| Formula | Space group | Method | Result |
|---|---|---|---|
| KBa2IO6 | R-3, No. 148 | HSE06 | computed least direct gap 5.06 eV; computed band gap with spin-orbit coupling 4.84 eV; computed least direct gap with spin-orbit coupling 5.07 eV |
| VO2F | Cc | HSE06 | computed least direct gap 3.36 eV; computed band gap with spin-orbit coupling 3.34 eV |
| K3Sc3HfSe8 | R-3m, No. 166 | HSE06 | computed least direct gap 1.96 eV; computed band gap with spin-orbit coupling 1.79 eV; computed least direct gap with spin-orbit coupling 1.79 eV |
| HP-vanadyl pyrophosphate | - | HSE06 | computed least direct gap 3.60 eV |